Within r2SCAN+rVV10, the reaction GeH2(g) + H* → GeH3* (insertion in a surface bond) at a surface Ge atom next to Ge on hydrogen-covered silicon (001) 2×1 surface (slab model with a 2.36 nm² lateral cell) is found to have a length of the new Ge-Ge bond in the product of 2.42 Å and a length of the new Ge-H bond in the product of 1.53 Å.